First-principles data

Compound	System	Functional	Remark	Result
a bilayer of WSiGeN4 (N-Ge-N-W-N-Si-N from the bottom) on MoSi2N4 in AbBcBbA CbBaBbC stacking	sites lettered from the bottom, anions in capitals, strained to a common lattice	optB86b-vdW	not checked against measurements	stacking energy relative to AbBcBbA BaAcAaB 35.14 meV per unit cell; interlayer distance between facing atomic planes 3.044 Å; potential step (top vacuum minus bottom vacuum) 525.6 mV; rigid-layer shear (C) mode frequency 9.5 cm-1; layer-breathing mode (LBM) frequency for rigid layers 27.4 cm-1
bilayer of MoSiGeN4 (N-Si-N-Mo-N-Ge-N from the bottom) on MoSi2N4 in AbBcBbA CbBaBbC stacking	bottom-up stacking notation, uppercase anions, strained into a commensurate 1×1 cell	HSE06-D3(BJ) on r2SCAN+rVV10 geometries	not checked against measurements; sensitive to the layer spacing, which this method didn't relax	stacking energy relative to AbBcBbA BaAcAaB 64.08 meV per unit cell
bilayer of MoSiGeN4 (N-Ge-N-Mo-N-Si-N from the bottom) on MoSiGeN4 (N-Si-N-Mo-N-Ge-N from the bottom) midway between AbBcBbA BaAcAaB and AbBcBbA CbBaBbC stacking	site order: bottom to top, uppercase = anion	optB86b-vdW	not checked against measurements	stacking energy relative to AbBcBbA BaAcAaB 28.05 meV per unit cell; interlayer distance between facing atomic planes 2.967 Å
bilayer of WSiGeN4 (N-Si-N-W-N-Ge-N from the bottom) on WSiGeN4 (N-Ge-N-W-N-Si-N from the bottom) with its upper layer shifted 5/12 of the cell's long diagonal from AbBcBbA AcCbCcA stacking	sites lettered from the bottom, anions in capitals, AbBcBbA BaAcAaB is at 1/3	r2SCAN+rVV10	not checked against measurements	stacking energy relative to AbBcBbA BaAcAaB 17.52 meV per unit cell; interlayer distance between facing atomic planes 2.944 Å